Simulation summary

compound & space group & case & functional & result \\
\hline
Al2TaCo3 & Cm & - & LDA & calculated band gap 0.00 eV \\
strontium hafnium tin oxide Sr$_2$HfSnO$_6$ & Fm$\bar{3}$m & external pressure of 4 GPa & PBE & mean electron effective mass 0.35 m_e \\